Calculated properties

rhombohedral Mg₃Y₂O₆ (magnesium yttrium oxide) (R3m) by r2SCAN meta-GGA (remark: doubtful) -> hole effective mass (harmonic mean over directions) 4.132 m₀
Cs3SO4Cl (P-43m) by DFT (PBEsol) (remark: doubtful) -> hole effective mass (harmonic mean over directions) 4.746 m₀
K2CeAg2S4 (C2/m), -4.5% uniaxial strain along [001], other dimensions held by DFT (PBEsol) -> hole effective mass (harmonic mean over directions) 1.008 m₀, E_strained − E_unstrained 10.65 meV per atom, uniaxial tensile stress (negative in compression) -3.047 GPa
monoclinic ordered K₀.₅Rb₂.₅CuBr₂ (C2/m), constrained to the KRb₅Au₂Br₄ lattice by HSE06 hybrid DFT (remark: doubtful) -> hole effective mass (harmonic mean over directions) 1.661 m₀
FrK2AgAu2Sb2 (C2/m) by r2SCAN+SOC (remark: doubtful) -> hole effective mass (harmonic mean over directions) 0.427 m₀
monoclinic ScPb₂TaO₆ (scandium lead tantalum oxide) (P2₁/c) by r2SCAN meta-GGA (remark: doubtful) -> hole effective mass (harmonic mean over directions) 0.722 m₀
orthorhombic NaBiTi₂O₆ (sodium bismuth titanium oxide) (Cmm2), constrained to the NaBiSn₂O₆ lattice by DFT (PBEsol) -> hole effective mass (harmonic mean over directions) 1.743 m₀
orthorhombic NaSr₂Ca₂B₃N₆ (Fmmm) by rev-vdW-DF2 -> hole effective mass (harmonic mean over directions) 0.753 m₀
orthorhombic KAg₂PSe₄ (I222) by rSCAN -> hole effective mass (harmonic mean over directions) 0.368 m₀
r-BN, sheared by +4.5% between the [11̄00] and [112̄0] axes by DFT-LDA (remark: doubtful) -> hole effective mass (harmonic mean over directions) 0.895 m₀
rhombohedral SnGeO₃ (R3̄), ε = +2% along [112̄0], all other strain components zero by r2SCAN+rVV10 -> hole effective mass (harmonic mean over directions) 0.515 m₀, E_strained − E_unstrained 3.321 meV per atom, uniaxial tensile stress (negative in compression) 4.029 GPa
monoclinic InSbF₆ (C2/m), uniaxially strained by -1.5% along [100] by DFT-LDA -> hole effective mass (harmonic mean over directions) 1.082 m₀
rhombohedral ordered Sr₀.₅Ca₀.₅SO₄ (R3̄) by WC -> hole effective mass (harmonic mean over directions) 2.801 m₀
hexagonal Bi₂Si₃O₉ (P6₃/m), +1.5% (101̄0) biaxial strain by DFT (PBEsol) -> hole effective mass (harmonic mean over directions) 2.255 m₀, E_strained − E_unstrained 1.916 meV per atom, average in-plane stress (σxx + σyy)/2 (tensile > 0) 1.761 GPa
Mg3N2 (P-3m1), +1.5% biaxial strain in the (11-20) plane by mBJ -> hole effective mass (harmonic mean over directions) 0.600 m₀
rhombohedral ordered Rb₀.₈K₀.₂H (R3̄m) by r2SCAN meta-GGA (remark: doubtful) -> hole effective mass (harmonic mean over directions) 1.021 m₀